Q: What does HSE06 hybrid DFT give for interstitial H (charge 0; as H on metal; nearest metals Zn at 1.8 Å, Zn at 1.8 Å, In at 3.6 Å, In at 3.6 Å and Zn at 3.6 Å) in amorphous indium zinc oxide with an atomic In:Zn ratio of 1:1 (remark: not checked against measurements; a learned potential made the glass)?
A: The energy gained per defect on disproportionation into the two neighbouring charge states, positive if this form is never stable, hydride only at -1 is 2.04 eV.

Q: What does HSE06 hybrid DFT give for an O vacancy (charge +1; the missing O was bonded to 1 In and 2 Ga; nearest metals Ga at 1.6 Å, In at 1.8 Å, Ga at 2.6 Å, Ga at 3.3 Å and In at 3.4 Å) in amorphous indium gallium oxide with an atomic In:Ga ratio of 1:2 (remark: not checked against measurements; a learned potential made the glass)?
A: The E(q) − [E(q+1) + E(q−1)]/2 (positive means charge state q is never stable) is 0.65 eV.

Q: What does HSE06 hybrid DFT give for interstitial H (charge 0; as H on metal; nearest metals Zn at 1.7 Å, Zn at 1.9 Å, Zn at 2.9 Å, Zn at 3.0 Å and Ga at 3.1 Å) in amorphous Ga-Zn oxide (Ga:Zn = 1:2) (remark: not checked against measurements; a learned potential made the glass)?
A: The energy gained per defect on disproportionation into the two neighbouring charge states, positive if this form is never stable, hydride only at -1 is 2.26 eV.

Task: estimate the HSE06 hybrid DFT result for an O vacancy holding one H (charge 0; as H on metal; the missing O was bonded to 2 Ga and 1 Zn; nearest metals Ga at 1.8 Å, Ga at 1.8 Å, Zn at 2.2 Å, Ga at 3.0 Å and Zn at 3.1 Å) in amorphous gallium zinc oxide with an atomic Ga:Zn ratio of 2:1 (remark: not checked against measurements; a learned potential made the glass).
Answer: E(q) − [E(q+1) + E(q−1)]/2 (positive means charge state q is never stable) 0.80 eV